Si: the Si(001) surface with 3 Ge and 2 H added, and 1 Si removed, structure 2296ab
functional: PBEsol
energy from the start: -0.34 eV